Simulation summary

A surface Ir atom (bonded to 9 Ir, and to Mo of the adsorbate; 0.1 Å above the adsorbate-free surface's top heavy atom) beside intact adsorbed MoO2Cl2 on Ir(111) (clean surface) (surface coverage 0.98 nm⁻²) was studied in r2SCAN ΔSCF on r2SCAN+rVV10 geometries (remark: its lab check passed, but had no case like this; partly dissociated, with a bond stretched by over 18%; at best metastable, as a reacted form is lower), where its iridium 4f7/2 electron binding energy below the Fermi level after calibration against a single experimental peak equals 60.54 eV, its Ir 4f7/2 core-level shift with respect to the substrate line equals -0.27 eV, its initial-state term of ΔE_B(Ir 4f7/2) relative to the substrate line equals -0.45 eV and its final-state term of ΔE_B(Ir 4f7/2) relative to the substrate peak equals 0.18 eV.